Calculated properties

With MACE-MPA-0 (machine-learned potential), we obtain for Sr₂ZrNbO₆ [I4/m] a lowest q = 0 optical phonon frequency ν_opt (minus sign if imaginary) of -72.80 cm^-1.
Calculations on ordered Cd₀.₅Zn₀.₅O [P3m1] with PBE+D3 yield a lowest q = 0 optical phonon frequency ν_opt (minus sign if imaginary) of 64.65 cm^-1.
Calculations on Hg₃S₂Se [P31m] with PET-OMat-S (machine-learned potential) yield a lowest q = 0 optical phonon frequency ν_opt (minus sign if imaginary) of 23.88 cm^-1.
With r2SCAN meta-GGA, we obtain for In2AlAs2Sb [I-4m2] a lowest q = 0 optical phonon frequency ν_opt (minus sign if imaginary) of 44.31 cm^-1.
Calculations on NiCuAl₂ [Cm] with DFT (PBE) yield a lowest q = 0 optical phonon frequency ν_opt (minus sign if imaginary) of 124.0 cm^-1.
With PET-OMat-S (machine-learned potential), we obtain for Pb₃Sn₂S₇ [I4/mmm] a lowest q = 0 optical phonon frequency ν_opt (minus sign if imaginary) of -109.0 cm^-1.
Calculations on ordered In₀.₃₇₅Ga₀.₆₂₅Sb [P3m1] with PET-MAD-S 1.6 (machine-learned potential) yield a lowest q = 0 optical phonon frequency ν_opt (minus sign if imaginary) of 20.50 cm^-1.
With DFT-LDA, we obtain for a freestanding sheet of GeSb₂Se₄ a lowest q = 0 optical phonon frequency ν_opt (minus sign if imaginary) of 40.30 cm^-1.
With PET-MAD-S 1.6 (machine-learned potential), we obtain for Mg4TiN4 [P-43m] a lowest q = 0 optical phonon frequency ν_opt (minus sign if imaginary) of 217.6 cm^-1.
Calculations on magnesium antimonide [P3̄m1] with DFT (PBEsol) yield a lowest q = 0 optical phonon frequency ν_opt (minus sign if imaginary) of 75.12 cm^-1.
With DFT (PBEsol), we obtain for Si₂CGe [I4̄2d] (biaxially strained by -1.5% in the (100) plane) a lowest q = 0 optical phonon frequency ν_opt (minus sign if imaginary) of 141.4 cm^-1.
With DFT (PBEsol), we obtain for lead hafnate [P4mm] (fixed PbTiO₃ cell) a lowest q = 0 optical phonon frequency ν_opt (minus sign if imaginary) of 60.84 cm^-1.
Calculations on ordered Mg₀.₈₇₅Zn₀.₁₂₅O [P2/m] (biaxially strained by +3% in the (010) plane) with DFT (PBE) yield a lowest q = 0 optical phonon frequency ν_opt (minus sign if imaginary) of 113.4 cm^-1, a direction-averaged optical dielectric constant of 3.468 and a static refractive index n(0) averaged over directions of 1.862.
Calculations on Ge₃C [P3m1] with GFN1-xTB (tight binding) yield a lowest q = 0 optical phonon frequency ν_opt (minus sign if imaginary) of 59.86 cm^-1.
With DFT (PBE), we obtain for ordered Cd₀.₅Zn₀.₅S₀.₅Se₀.₅ [P3m1] (biaxially strained by -1.2% in the (0001) plane) a lowest q = 0 optical phonon frequency ν_opt (minus sign if imaginary) of 46.22 cm^-1.
With PET-OMat-S (machine-learned potential), we obtain for Ti3Hf2Nb3Si8 [Pmm2] a lowest q = 0 optical phonon frequency ν_opt (minus sign if imaginary) of -83.55 cm^-1.
With AM05, we obtain for half-Heusler HfPtGe [F-43m] a lowest q = 0 optical phonon frequency ν_opt (minus sign if imaginary) of 170.5 cm^-1.
With optB88-vdW, we obtain for iron(II) selenide [P4/nmm] (uniaxially strained by +1.5% along [110]) (remark: doubtful) a lowest q = 0 optical phonon frequency ν_opt (minus sign if imaginary) of 139.7 cm^-1.
With PET-OMat-S (machine-learned potential), we obtain for ordered Cd₀.₅Hg₀.₅Se₀.₅Te₀.₅ [R3m] a lowest q = 0 optical phonon frequency ν_opt (minus sign if imaginary) of 27.77 cm^-1.
Calculations on HfTiTe4 [P-4m2] with MACE-MPA-0 (machine-learned potential) yield a lowest q = 0 optical phonon frequency ν_opt (minus sign if imaginary) of -44.22 cm^-1.
With DFT (PBE), we obtain for BeBi₃PS₄ [P4̄3m] a lowest q = 0 optical phonon frequency ν_opt (minus sign if imaginary) of -116.4 cm^-1.
Calculations on TiBiLa2O6 [R3] with CHGNet 0.3.0 (machine-learned potential) yield a lowest q = 0 optical phonon frequency ν_opt (minus sign if imaginary) of 83.71 cm^-1.
Calculations on ordered WTiSi₁.₅Ge₀.₅ [Pmm2] with PET-OMat-S (machine-learned potential) yield a lowest q = 0 optical phonon frequency ν_opt (minus sign if imaginary) of 97.97 cm^-1.
Calculations on a freestanding sheet of ordered Hf₀.₅Zr₀.₅O₂ with DFT (PBEsol) yield a lowest q = 0 optical phonon frequency ν_opt (minus sign if imaginary) of 65.64 cm^-1.
Calculations on rock-salt ZrN [Fm-3m] (-1% biaxial strain in the (001) plane) with DFT-LDA yield a lowest q = 0 optical phonon frequency ν_opt (minus sign if imaginary) of 503.4 cm^-1.
Calculations on GaBPSb [P3m1] (biaxially strained by +1.6% in the (101̄0) plane) with DFT-LDA yield a lowest q = 0 optical phonon frequency ν_opt (minus sign if imaginary) of 77.61 cm^-1.
With PET-MAD-S 1.6+D3(BJ) (machine-learned potential), we obtain for W₂MoS₆ [P3m1] (biaxially strained by -1.5% in the (0001) plane) a lowest q = 0 optical phonon frequency ν_opt (minus sign if imaginary) of 18.34 cm^-1.
Calculations on Ga₂AlAs₂Sb [Imm2] (uniaxially strained by -1.5% along [100]) with r2SCAN meta-GGA yield a lowest q = 0 optical phonon frequency ν_opt (minus sign if imaginary) of 62.40 cm^-1.
With SevenNet-0 (machine-learned potential), we obtain for rutile SnO2 [P42/mnm] (+2% biaxial strain in the (110) plane, other dimensions held) a lowest q = 0 optical phonon frequency ν_opt (minus sign if imaginary) of 127.3 cm^-1.
With SevenNet-0 (machine-learned potential), we obtain for ordered Sn₀.₁₂₅Ge₀.₁₂₅Si₀.₇₅ [P4̄2m] a lowest q = 0 optical phonon frequency ν_opt (minus sign if imaginary) of 105.5 cm^-1.
With r2SCAN+D3(BJ), we obtain for ordered InSe₀.₇₅S₀.₂₅ [P3m1] a lowest q = 0 optical phonon frequency ν_opt (minus sign if imaginary) of 20.12 cm^-1.
With PET-OMat-S (machine-learned potential), we obtain for CrWMoC₂ [R3m] a lowest q = 0 optical phonon frequency ν_opt (minus sign if imaginary) of 71.89 cm^-1.